{"formula": "Zr-W-Tc compound ZrWTc2", "sg": "#225", "case": "(211) surface plane", "xc": "DFT-r2SCAN", "WF [eV]": 3.76}
{"formula": "Ti-Re compound TiRe2", "sg": "#139", "case": "(110) surface plane", "xc": "DFT-r2SCAN", "WF [eV]": 4.64}